Simulation summary

Compound, Space group, System, Theory, Density of states within about 0.2 eV of the Fermi level [states/eV per atom], Energy relative to the unstrained cell [meV/atom], "Uniaxial stress, positive in tension [GPa]"
SnGeCSi5, "P222, no. 16", "uniaxially strained by +3% along [001], zero transverse strain", PBEsol, 0.203, 7.654, 4.208